[PBE+D3(BJ)] InGaS2 [R3m]: density = 4.353 g/cm³, mean distance to the nearest neighbour = 2.442 Å, lattice constant a = 3.724 Å, lattice constant c = 23.70 Å, mean distance from the S site to its 3 nearest neighbours = 2.442 Å
[DFT (PBEsol)] Au: density = 19.27 g/cm³, mean distance to the nearest neighbour = 2.885 Å, lattice constant a = 4.080 Å, mean distance from the Au site to its 12 nearest neighbours = 2.885 Å; vs experiment: density 19.3 g/cm³ (fc cubic, 293 K), a = 4.079 Å (fcc, 298 K, X-ray diffraction)
[rev-vdW-DF2] AlB2P3 [Fmm2]: density = 2.062 g/cm³, mean distance to the nearest neighbour = 1.921 Å, lattice constant a = 3.395 Å, lattice constant b = 7.367 Å, lattice constant c = 18.23 Å, mean distance from the P site to its first shell of neighbours = 1.893 Å
[DFT (PBE)] FeSi [P63/mmc], initial structure: wurtzite: density = 4.418 g/cm³, mean distance to the nearest neighbour = 2.283 Å, lattice constant a = 3.995 Å, lattice constant c = 4.565 Å, shortest distance from Fe to another atom = 2.283 Å; vs experiment: FeSi (P213): density 6.17 g/cm³
[DFT (PBEsol)] CaZr2Pb2 [P4/nmm]: density = 7.606 g/cm³, mean distance to the nearest neighbour = 3.021 Å, lattice constant a = 4.440 Å, lattice constant c = 14.11 Å, mean distance from the Zr site to its first shell of neighbours = 3.064 Å
[DFT (PBEsol)] NaBaCeAsO6 [F-43m], (001)-plane biaxial strain: -4.5%: density = 6.204 g/cm³, mean distance to the nearest neighbour = 2.033 Å, shortest distance from Ba to its first shell of neighbours = 2.752 Å, longest distance from Ba to its first shell of neighbours = 2.859 Å, strain normal to the (001) plane = 2.955 %
[DFT (PBE)] Be3CdO4 [Amm2]: density = 4.371 g/cm³, mean distance to the nearest neighbour = 1.674 Å, lattice constant a = 2.819 Å, lattice constant b = 7.001 Å, lattice constant c = 7.832 Å, mean distance from the Cd site to its 4 nearest neighbours = 2.128 Å
[DFT (PBE)] PbSi4Ge5 [R3m]: density = 4.734 g/cm³, mean distance to the nearest neighbour = 2.463 Å, lattice constant a = 4.051 Å, lattice constant c = 50.54 Å, mean distance from the Pb site to its 4 nearest neighbours = 2.670 Å
[DFT (PBE)] CSi5 [P3m1]: density = 2.485 g/cm³, mean distance to the nearest neighbour = 2.139 Å, lattice constant a = 3.612 Å, lattice constant c = 9.019 Å, mean distance from the C site to its 4 nearest neighbours = 2.099 Å
[DFT (PBEsol)] WN [F-43m]: density = 13.26 g/cm³, mean distance to the nearest neighbour = 2.004 Å, lattice constant a = 4.628 Å, shortest distance from W to another atom = 2.004 Å; vs experiment: WN (hexagonal, P-6m2): density 15940 kg/m³
[DFT (PBE)] tetragonal Mo5Si3: density = 8.135 g/cm³, mean distance to the nearest neighbour = 2.519 Å, lattice constant a = 9.675 Å, lattice constant c = 4.919 Å, mean distance from the Si site to its 10 nearest neighbours = 2.638 Å; vs experiment: density 8.24 g/cm³ (tetragonal), a = 9.62, c = 4.9 Å (pure, not carbon-stabilised)
[PBE+D3(BJ)] SnPtSe4 [P-3m1]: density = 7.725 g/cm³, mean distance to the nearest neighbour = 2.627 Å, lattice constant a = 3.805 Å, lattice constant c = 21.59 Å, mean distance from the Sn site to its 6 nearest neighbours = 2.724 Å